According to LDA, Ti2MoNi (P4/mmm) has a calculated band gap Eg of 0.0 eV. According to BEEF-vdW, monoclinic Au1 Sb1 Sn3 (P2₁/c) has a calculated band gap Eg of 0.0 eV. At the HSE06 level, the (010) surface of W3Mo2Ni (Amm2) (9.7 Å film) shows a calculated band gap Eg of 0.0 eV. According to HSE12, the (11-20) surface of trigonal Ce1 O6 Ti2 (P-31m) (5.1 Å film) has a calculated band gap Eg of 4.1 eV. When bulk Ce1 O6 Ti2 (C2/m) is measured, the band gap is 2.7 eV. At the HSE06 level, a (010)-oriented film of Ag1 La2 Si1 (about 9 Å thick (on the ordered crystal's own axes), with Li for the outermost Ag) shows a calculated band gap Eg of 0.0 eV. At the HSEsol level, orthorhombic Ge1 N4 O2 Sn1 Ti8 (Imm2) shows a calculated band gap Eg of 0.0 eV. At the PBEsol level, rhombohedral Ag2 Cu1 Sn3 (R-3c) shows a calculated band gap Eg of 0.0 eV. According to HSEsol, orthorhombic In1 N1 Zr2 (Cmcm) has a calculated band gap Eg of 0.0 eV. According to HSE06, triclinic Hf2 Sc8 Zr1 (P-1) has a calculated band gap Eg of 0.0 eV. According to HSE06, the (110) surface of ScHfIrPd (F-43m) (6.9 Å film) has a calculated band gap Eg of 0.0 eV. According to HISS, the (110) surface of tetragonal Cr1 Pd4 (I4/m) (4.3 Å film) (remark: not the ground state) has a calculated band gap Eg of 0.0 eV. According to PBEsol, the (110) surface of Ti3PN (Cmcm) (6.0 Å film) has a calculated band gap Eg of 0.0 eV. According to r2SCAN, cubic Fe3 Mg1 O4 (Pm-3m) has a calculated band gap Eg of 0.0 eV. At the PBEsol level, the (100) surface of Pd2In (Pnma) (11.3 Å film) shows a calculated band gap Eg of 0.0 eV. According to HSEsol, the (10-10) surface of trigonal Ga3 Rh2 Ru1 (P-3m1) (11.0 Å film) has a calculated band gap Eg of 0.0 eV. According to HSE06, a (0001)-oriented film of Fe1 Mn3 (about 12 Å thick ({0001} on the underlying hexagonal axes), with Co for the outermost Fe) has a calculated band gap Eg of 0.0 eV. At the HSE06+D3(BJ) level, a two-dimensional structure of monoclinic S4 Se2 Ti1 Zr2 (Cm) (2 layers) shows a calculated band gap Eg of 1.1 eV. At the HSE06 level, the (100) surface of tetragonal Mo1 W3 (I4/mmm) (6.7 Å film) shows a calculated band gap Eg of 0.0 eV. At the HSE06 level, Sc2BiTe (R-3m) shows a calculated band gap Eg of 0.0 eV. At the HISS level, a (311)-oriented film of nickel disilicide (about 15 Å thick, with Sn for the outermost Si) shows a calculated band gap Eg of 0.0 eV. At the HSE06 level, the (100) surface of tetragonal Fe2 Ni1 Pt1 (I4/mmm) (5.5 Å film) shows a calculated band gap Eg of 0.0 eV. According to r2SCAN, the (101) surface of TiMo2Ga2 (P4/mbm) (9.1 Å film) has a calculated band gap Eg of 0.0 eV. According to vdW-DF, monoclinic Al2 Co1 Cu7 (Pm) has a calculated band gap Eg of 0.0 eV. According to HSEsol, orthorhombic C3 Nb1 Si2 (Imm2) has a calculated band gap Eg of 0.0 eV.